First-principles data

Task: estimate the rev-vdW-DF2//r2SCAN+rVV10 result for the reaction O-H* + Mo(PhEt)2 → O-Mo(PhEt)(PhEt·H)* (Mo(PhEt)2 = bis(ethylbenzene)molybdenum) on OH-terminated amorphous Ta2O5 (4.7 OH nm⁻²) (1.27 nm² cell) (remark: not checked against measurements; one patch of a glass that a learned potential made; the path runs on past a lower product; the slab has a lower form).
Answer: reaction energy with the products still adsorbed, referenced to the separated reactants -0.66 eV

Q: What does r2SCAN+rVV10 give for the reaction Si-O + HF → Si-F + H-O of one molecule with one Si-O bond in amorphous phase of Zn2SiO4 (at one 1.65 Å bond picked as typical, with the attacked Si bonded to 4 O, and the leaving O to 1 Si and 2 Zn at angles of 117° and 134° to the bond, before the molecule comes) (remark: a learned potential made the glass)?
A: The QTAIM charge of the attacked Si center is 3.22 e and the net Bader charge on the departing O is -1.47 e.

Q: What does r2SCAN+rVV10 give for a free-standing (111) film of 5 cation layers cut from polar orthorhombic (Pca21) Hf0.5Zr0.5O2 (polar axis c, Hf and Zr in alternate planes, with 4 × (O added as a peroxide) on each face per 45 Å² cell) (remark: not checked against measurements; includes the effect of the field from its faces' net charge)?
A: The excess normal force per unit width per face along the 7.14 Å cell edge (positive in tension) is -2.46 N/m, the excess in-plane normal force per unit width per face perpendicular to the 7.14 Å cell edge (positive in tension) is -1.00 N/m and the magnitude of the excess stress σ_xy per face (x along the 7.14 Å cell edge) is 0.96 N/m.

Q: What does HSE06 (partly with r2SCAN force constants) + T-matrix and Boltzmann transport give for a B_Al center in cubic aluminum antimonide (neutral, 1e20 defects/cm³) (remark: the same calculation in r2SCAN missed its lab check)?
A: The mean phonon relaxation rate due to defect scattering at 0.5 THz is 0.022 ns⁻¹, the mean phonon relaxation rate due to defect scattering at 1 THz is 0.46 ns⁻¹, the mean phonon relaxation rate due to defect scattering at 1.5 THz is 5.1 ns⁻¹, the mean phonon relaxation rate due to defect scattering at 2 THz is 29 ns⁻¹ and the mean phonon relaxation rate due to defect scattering at 3 THz is 80 ns⁻¹.

Task: estimate the r2SCAN+rVV10 result for B2H6 on a Ge(100)-(2×1) slab whose dimer atoms each carry one Cl (coverage 0.78 per nm², intact) (remark: not checked against measurements).
Answer: adsorption energy E_ads (negative = exothermic) -0.19 eV

Q: What does HSE06+D3(BJ)//r2SCAN+rVV10 give for Cu_2/GaN(10-10) (clean surface) (lowest form found, unreacted with the surface) (remark: the same calculation in r2SCAN+rVV10 missed its lab check; the flat form isn't level)?
A: The binding energy per atom relative to isolated adatoms (positive = bound) is 0.42 eV, the reaction energy for cluster(N) → cluster(N−1) + isolated adatom, all adsorbed is 0.84 eV and the per-atom atomisation energy of the adsorbed cluster into gas-phase atoms, leaving the clean slab is 2.56 eV.

Task: estimate the transition-state theory on rev-vdW-DF2//r2SCAN+rVV10 result for the reaction Ru(dmbd)(CO)3 → C9H9O3Ru* + H* (by C-H scission; Ru(dmbd)(CO)3 = tricarbonyl(2,3-dimethylbutadiene)ruthenium) at a full inhibitor layer of acetic acid (bound by AcOH → C2H3O2* + ½ H2; 7.6 per nm²) on clean ruthenium (0001) surface (1.57 nm² cell, gas at 10 Pa) (remark: not checked against measurements; from a constrained structure, not a true saddle; the final products' energy is unknown; the inhibitors move aside, over an unknown barrier; with estimated vibrations).
Answer: log10 of the site-normalised net rate (s⁻¹) at 150 °C, parallel reactions not considered -62.9, log10 of the site-normalised net rate (s⁻¹) at 250 °C, parallel reactions not considered -51.4 and log10 of the site-normalised net rate (s⁻¹) at 350 °C, parallel reactions not considered -43.6

Q: What does a collision-limit estimate on ωB97M(2)//PBE0-D3(BJ) give for the gas-phase reaction Co(CO)2(NO)(NMe3) → Co(CO)2(NO) + NMe3 (remark: not checked against measurements)?
A: The upper-bound log10 k(p→∞) at 200 °C, with k in s⁻¹ is 3.1, the upper-bound log10 k(p→∞) at 300 °C, with k in s⁻¹ is 5.9 and the upper-bound log10 k(p→∞) at 400 °C, with k in s⁻¹ is 7.9.

Q: What does r2SCAN meta-GGA give for a Ga atom (neighbours O at 1.84, 1.87 and 1.87 Å; nearest metal Ga at 3.17 Å; 1.9 Å from the defect) with the most spin in its sphere at an O vacancy (charge +1; the missing O was bonded to 1 In, 1 Ga and 1 Zn; nearest metals Ga at 1.9 Å, Zn at 2.5 Å, In at 2.6 Å, In at 3.1 Å and Ga at 3.4 Å) in amorphous In-Ga-Zn-O (In:Ga:Zn = 3:2:1) (remark: a learned potential made the glass; it may ionize in a larger cell; this form is never the stable one in HSE06)?
A: The integrated s spin density within the atom's PAW sphere is 0.128 electrons, the p spin population ρ_p inside the atom's PAW sphere is 0.112 electrons and the n_d↑ − n_d↓ in the atom's PAW sphere is 0.003 electrons.

Q: What does HSE06 on r2SCAN geometries give for GaN (space group P6_3mc) doped with 9.2×10²⁰ cm⁻³ of Se replacing 2.08% of the N atoms (periodic array of neutral dopants, at the undoped r2SCAN lattice, no spin-orbit coupling) (remark: not checked against measurements)?
A: The number of free electrons donated by each dopant atom is 1 and the calculated intrinsic band gap of the host material is 3.197 eV.

Q: What does r2SCAN + transition-state theory with r2SCAN vibrations give for paired Ni and Si vacancies in nickel monosilicide (NiSi) (#62) (remark: this method missed its lab check on diffusion in compounds; a lower path may exist)?
A: The log10 of the defect diffusion coefficient along the c axis in cm²/s at 300 °C is -11.2.

Task: estimate the r2SCAN meta-GGA result for N-doped SiGe (F-43m, 8.7×10²⁰ cm⁻³, 3.7% of Ge sites substituted) (ordered alloy, periodic array of neutral dopants, at the undoped r2SCAN lattice, site symmetry 3m, no spin-orbit coupling) (remark: not checked against measurements; another form is close in energy, and other methods may prefer it; one dopant per cell can't show mixed charge states).
Answer: number of delocalized host-band carriers per dopant atom 0.00

Task: estimate the r2SCAN meta-GGA result for oxygen interstitial (O_i) in a-In-Ga-Zn-O with In:Ga:Zn = 2:1:1 (charge -2, as an oxide ion, with O bonded to In at 2.10 Å, In at 2.16 Å, In at 2.18 Å, Zn at 2.19 Å) (remark: a learned potential made the glass).
Answer: highest local vibrational mode frequency of the defect (harmonic, frozen host) 518 1/cm and Bader effective charge of that O -1.28 e

Task: estimate the DD-RSH-CAM result for Sr on Al's site in α-Al2O3 (R-3c) (remark: a lower state may be missing; a charge may not be stable; the host's gap may be too wide; this method missed its lab check).
Answer: charge-state transition level (+/0) referenced to the VBM 2.31 eV, charge-state transition level (+/0) under the CBM 7.67 eV, charge-state transition level (0/−) referenced to the VBM 2.49 eV and charge-state transition level (0/−) under the CBM 7.49 eV

Q: What does LC-ωPBE-D3(BJ)/SMD//B3LYP-D4 give for the aqueous cleavage of the Si-O bond of Si(OH)-O at a corner of the prism Si6O9, on the edge between its two triangles, whose other corners bear H (a cluster model of SiO2) by HF with H3O⁺ (3 further explicit waters, etchant at 1 mol/L, its parts already together, associative path) (remark: this method missed its lab check; the change with temperature is unreliable)?
A: The decadic logarithm of the Eyring–Polanyi rate per bond in s⁻¹ at 80 °C with the pre-formed etchant complex at 1 mol dm⁻³ is 0.7.

Q: What does HSE06 hybrid DFT give for one added water molecule (whole or as two hydroxyls) in amorphous Ga-Zn oxide (Ga:Zn = 1:1) (at a site beside a void where it rests at charge 0 as two hydroxyls, with O bonded to Ga at 1.85 Å, Zn at 1.99 Å, Zn at 2.49 Å, and O bonded to Ga at 1.98 Å, Zn at 2.01 Å, Zn at 2.09 Å) (remark: a learned potential made the glass; not checked against measurements, and a related check on crystals missed; one site in one model; includes a lasting rearrangement of the glass)?
A: The energy of two hydroxyls relative to the intact molecule is -0.26 eV.

Task: estimate the scalar-relativistic PBE0 result for an isolated neutral Rb–In atom pair (lowest electronic state found, classical scattering by the repulsive part of the potential, by centre-of-mass energy) (remark: not checked against measurements).
Answer: transport cross-section σ_tr at E = 100 eV 5.19 Å², transport cross-section σ_tr at E = 300 eV 3.20 Å², transport cross-section σ_tr at E = 1000 eV 1.79 Å² and transport cross-section σ_tr at E = 3000 eV 0.936 Å²

Task: estimate the r2SCAN-D4//ωB97X-D3(BJ) result for the gas-phase dissociation tBuOH → OtBu + H (parent molecule: tert-butanol) (remark: not checked against measurements).
Answer: bond dissociation energy at 0 K 4.25 eV

Task: estimate the r2SCAN+rVV10 result for the band of the umbrella of GeH3 bonded to Si (one mode per cell) at the reacting site before the step GeH3* → GeH* + H2(g) (at two bonded surface atoms (Si-GeH3 and Si-H)) on (110)-oriented silicon with hydrogen surface termination outside the reaction site (1.3 nm² cell).
Answer: ν̃_harm 784 1/cm and ω_harm (D in place of H) 562 1/cm

Q: What does ωB97M-V//ωB97X-D3(BJ) give for gaseous Rh(SiH3)(CO)2 (name: dicarbonyl(silyl)rhodium) (remark: not checked against measurements)?
A: The vertical IE is 8.04 eV, the IP_ad is 7.72 eV, the EA_v is 1.21 eV, the EA (adiabatic) is 1.50 eV and the E(neutral) − E(anion) at the anion's equilibrium geometry is 1.79 eV.

Task: estimate the ωB97X-D3(BJ) result for gaseous ZnFCl (name: chlorofluorozinc).
Answer: distance between Zn and F 1.744 Å, distance between Zn and Cl 2.075 Å and θ_Cl-Zn-F 180 °

Q: What does r2SCAN meta-GGA give for diffusion of interstitial nitrogen in tungsten (W) (#229) (remark: this method missed its lab check on diffusivities)?
A: The E_m (3D diffusion, without ZPE) is 0.85 eV and the E_m (3D diffusion, with ZPE) is 0.83 eV.

Task: estimate the LAK with a full core hole on r2SCAN geometries result for an O atom (neighbours Ga at 1.87 Å (which has 4 O), Ga at 1.92 Å (3 O), In at 2.09 Å (5 O); 2.3 Å from the defect) at an O vacancy (charge 0; the missing O was bonded to 1 In, 1 Ga and 1 Zn; nearest metals Ga at 1.4 Å, Zn at 1.6 Å, In at 2.4 Å, Ga at 3.1 Å and In at 3.4 Å) in amorphous In-Ga-Zn-O (In:Ga:Zn = 1:3:2) (1 eV broadening, energy scale calibrated to ZnO's measured peak) (remark: such values missed their lab check; a learned potential made the glass).
Answer: O K-edge absorption onset at a cross section of 0.25 Mb 531.41 eV, spectral centroid E_c of the oxygen K-edge absorption in the range 528 to 548 eV 538.61 eV, oxygen K-edge absorption peak energy (1st of 3 peaks) 534.5 eV, energy of the 2nd of 3 maxima in the oxygen K-edge X-ray absorption spectrum 539.2 eV and O K-edge XAS peak energy E_peak (3rd of 3) 546.3 eV

Q: What does r2SCAN+rVV10 give for polar orthorhombic (Pca21) ZrO2 with Al on 18.8% of the cation sites and compensating vacancies on 4.69% of the O sites (stress-free, one quasi-random Zr26Al6O61 cell) (remark: not checked against measurements; the polar phase is strongly distorted)?
A: The a is 5.209 Å, the b-axis lattice parameter is 5.010 Å and the c is 5.052 Å.